DFT results

Compound	System	Functional	Average Bader charge of Sm [e]	Average Bader charge of Hf [e]	Average Bader charge of Zr [e]	Average Bader charge of O [e]
monoclinic (P21/c) Hf0.5Zr0.5O2 with Sm on 18.8% of the cation sites and compensating vacancies on 4.69% of the O sites	stress-free, one quasi-random Hf13Zr13Sm6O61 cell	r2SCAN+rVV10	2.19	2.72	2.66	-1.36